Simulation summary

crystal & case & method & remark & closest nonbonded contact between adsorbate Mo and surface C [angstrom] & maximum adsorption-induced Mo–Cl bond length change [angstrom] & maximum adsorption-induced Mo–O bond length change [angstrom] \\
\hline
MoO2Cl2 adsorbed on Si(111), with one CH3 on each top Si atom & coverage 0.87 per nm², intact & r2SCAN+rVV10 & the gap nearly closes, so it's sensitive to the cell and method & 3.66 & 0.009 & 0.007 \\